{"compound": "GaAs", "system": "Te substitutional on As paired with antisite As on the Ga sublattice, charge 0, spin 1/2, about C3v symmetry, nucleus: As with 4 Ga at 2.44 to 2.45 Å, 5.53 Å from the atom with the most spin, mean of 3 alike", "method": "r²SCAN on HSE06 geometries", "arsenic-75 quadrupolar coupling constant C_Q [MHz]": -13.0, "Voronoi spin population of the atom [electrons]": 0.013}